Calculated properties

CaZn2Al2 in I4/mmm, No. 139; r²SCAN; magnitude of the Zn quadrupole coupling constant: 7.53 MHz; highest NQR transition frequency for Zn: 2.26 MHz; electric field gradient (EFG) Vzz at aluminum nuclei: -0.89 ×10²¹ V/m²; ηQ(Al): 0.00; magnitude of the Al quadrupole coupling constant: 3.17 MHz; highest NQR transition frequency for Al: 0.951 MHz
Ba6In2O in P21/c, No. 14; r²SCAN; magnitude of the O quadrupole coupling constant: 0.137 MHz; highest NQR transition frequency for O: 0.037 MHz
C13H17BrCl2N2OPtS in P-1, No. 2; r²SCAN+rVV10; magnitude of the S quadrupole coupling constant: 13.7 MHz; highest NQR transition frequency for S: 7.25 MHz; electric field gradient (EFG) Vzz at bromine nuclei: 72.7 ×10²¹ V/m²; ηQ(Br): 0.08; magnitude of the Br quadrupole coupling constant: 542 MHz; highest NQR transition frequency for Br: 271 MHz
RbKSn2Br6 in R3, No. 146; r²SCAN+rVV10; magnitude of the K quadrupole coupling constant: 1.39 MHz; highest NQR transition frequency for K: 0.695 MHz